First-principles data

Calculations on the (v_Si–F_i) defect complex in Si (silicon) (charge 0, spin 1/2, about Cs symmetry, nucleus: Si with 4 Si at 2.35 to 2.36 Å, 3.72 Å from the atom with the most spin) with r2SCAN on HSE06 geometries (remark: the isotropic part lacks core polarization) yield an A_iso(²⁹Si) of -39.1 MHz and an anisotropic ²⁹Si hyperfine constant b (A∥ = a + 2b) of -4.49 MHz.